First-principles data

r2SCAN+rVV10 run on AlB2-type tantalum diboride finished: E_f = -0.70 eV atom⁻¹; vs observed: formation enthalpy = -209.3 kJ/mol (298 K)
r2SCAN meta-GGA run on CuNaTe in No. 129 finished: E_f = -0.58 eV atom⁻¹